Calculated properties

Pt$_{2}$Pd$_{3}$Ge$_{2}$Si$_{3}$ in P3m1, trigonal was studied in PBEsol, where its heat of formation equals -0.24 eV atom⁻¹.
Ba$_{3}$Ti$_{4}$Mn$_{2}$O$_{15}$ in C2/m, monoclinic was studied in r2SCAN, where its maximum atom-resolved spin moment equals 2.840 Bohr magnetons.